## monolayer CuInP2S6 in the CuInP2S6-type structure, uniform polarization reversal at fixed lattice
LDA results
remark: not checked against measurements
switching barrier: 214.43 meV per 10-atom cell